Computed values

trigonal V2W (P-3m1, trigonal) / r²SCAN+D3(BJ) / density of electronic states g(E) within roughly 0.2 eV on either side of the Fermi level 1.171 states/eV per atom / ⟨vF⟩ 3.479 10⁵ m/s
rhombohedral Y2Ga3Al3(0001) surface (R-3m, rhombohedral), thickness t = 9.3 Å / DFT-r2SCAN (remark: doubtful) / density of electronic states g(E) within roughly 0.2 eV on either side of the Fermi level 0.594 states/eV per atom
monoclinic Zr5NbC5(100) surface (C2/m, monoclinic), thickness t = 14.7 Å / DFT-r2SCAN / density of electronic states g(E) within roughly 0.2 eV on either side of the Fermi level 0.373 states/eV per atom
monoclinic Ca2W2N5(001) surface (C2/m, monoclinic), thickness t = 17.1 Å / optB88-vdW / density of electronic states g(E) within roughly 0.2 eV on either side of the Fermi level 0.290 states/eV per atom
tetragonal LaRhGe(110) surface (I41md, tetragonal), thickness t = 6.1 Å / DFT-PBEsol / density of electronic states g(E) within roughly 0.2 eV on either side of the Fermi level 0.779 states/eV per atom
BaZnIn4 (Cmcm), (110) surface, 13.5 Å film / DFT-HSE06 / density of electronic states g(E) within roughly 0.2 eV on either side of the Fermi level 0.340 states/eV per atom
tetragonal CaPt3P (I4mm, tetragonal) / HSEsol+SOC / density of electronic states g(E) within roughly 0.2 eV on either side of the Fermi level 0.486 states/eV per atom
rhombohedral BaPtAl2(11-20) surface (R3m, rhombohedral), thickness t = 4.4 Å / DFT-r2SCAN / density of electronic states g(E) within roughly 0.2 eV on either side of the Fermi level 0.799 states/eV per atom